Computed values

formula	space group	case	theory	result
NiS2	Fd-3m	-	r²SCAN+rVV10, quasi-harmonic to first order	direction-averaged linear CTE at room temperature (r2SCAN+rVV10) 4.7 10⁻⁶/K; mean αL (r²SCAN, 300–1000 K) 4.9 10⁻⁶/K; Grüneisen γ (300 K, r²SCAN) 0.43; r2SCAN thermal pressure coefficient at room temperature 0.91 MPa/K
Cd₃ZnS₄	I-42m	bands: hse06, direction: fastest, kelvin: 300, field: 100, length: 50	ensemble Monte Carlo (on r²SCAN's valleys corrected by HSE06)	electron ⟨v⟩ over the first 50 nm travelled at F = 100 kV/cm 2.40 10⁷ cm/s; longitudinal electron mobility (∥ E, Monte Carlo) 530 cm²/Vs